Calculated properties

Ba2Ir2ZnSn3 (Cm) was studied in r²SCAN, where its absorption of a small sphere in water (400 to 700 nm) equals 21 μm²/μm³ and its absorption of a small sphere in water (700 to 1350 nm) equals 7.2 μm²/μm³. Within r2SCAN+rVV10, La3SiBr3 (I4132) is found to have an interband ε2 (3 eV) of 4.9 and an interband ε2 (5 eV) of 3.5. orthorhombic CuMg2Si (Amm2) was studied in r²SCAN, where its colour CIELAB (L*) equals 84, its colour CIELAB (a*) equals -2, its colour CIELAB (b*) equals -4 and its colour CIELAB (C*) equals 4. Mg2NiPd (P4/mmm) was studied in r²SCAN, where its energy of formation equals -0.39 eV per atom. Within r²SCAN, monoclinic ReAc2O6 (P21/c) is found to have a mean spins with what they induce (Re) of 1 μB. Within r²SCAN, tetragonal BiLa3O2 (I4/mmm) is found to have an interband ε2 (3 eV) of 14 and an interband ε2 (5 eV) of 4.2. Within r2SCAN+U, tetragonal V2PaThO8 (I-4) is found to have a hole mass (in the ab plane) of 11 m_e and a hole mass (along c) of 20 m_e. BaRh4Bi12 (Im-3) was studied in r2SCAN+rVV10, where its states at the Fermi level per eV per atom of its element (Ba 5d) equals 0.24, its states at the Fermi level per eV per atom of its element (Rh 4d) equals 0.82, its states at the Fermi level per eV per atom of its element (Bi 6s) equals 0.10 and its states at the Fermi level per eV per atom of its element (Bi 6p) equals 0.36. Experimentally, BS (R-3m) has an optical gap of 3.1 eV (rhombohedral (r-BS), powder, absorption onset at 400 nm, p-type, UV-vis absorption). r-boron monosulfide was studied in HSE06, where its calculated band gap equals 2.95 eV. monoclinic TaCr2Se6 (C2/m) was studied in r2SCAN+rVV10, where its shear modulus equals 16.9 GPa, its Young's modulus equals 43.9 GPa, its Poisson ratio equals 0.30, its density equals 6.36 g/cm³, its hydrostatic bulk modulus equals 32.6 GPa and its universal anisotropy index equals 4.8. Y2AuGa3 (P3m1) was studied in r²SCAN, where its colour CIELAB (L*) equals 82, its colour CIELAB (a*) equals -3, its colour CIELAB (b*) equals 5 and its colour CIELAB (C*) equals 6. monoclinic TiSeS (P21/m) was studied in r2SCAN+rVV10, where its field gradient Vzz (Ti) equals -1.92 ×10²¹ V/m², its field gradient's asymmetry (Ti) equals 0.09, its quadrupole coupling size (Ti) equals 11.5 MHz, its highest NQR line (Ti) equals 2.46 MHz, its field gradient Vzz (Se) equals 4.00 ×10²¹ V/m² and its field gradient's asymmetry (Se) equals 1. monoclinic V2NbTe6 (C2/m) was studied in r2SCAN+rVV10, where its nearest neighbours (V–Te) equals 2.70 Å and its nearest neighbours (Nb–Te) equals 2.79 Å. PrOs4Sb12 (Im-3) was studied in r²SCAN, where its states at the Fermi level equals 0.58 per eV per atom. Cs3La3PuO8 (R-3m) was studied in r²SCAN, where its electron density of states mass equals 5.2 m_e, its effective density of conduction states at 300 K equals 2.9e+20 per cm³, its distance to the next conduction band of its spin equals 0.07 eV, its distance to the conduction bottom of the other spin equals 0.55 eV, its hole mass equals 7.0 m_e and its hole density of states mass equals 4.6 m_e. Within r²SCAN, rhombohedral Zn6Nb2Hf (R-3m) is found to have an interband ε2 (3 eV) of 12 and an interband ε2 (5 eV) of 16.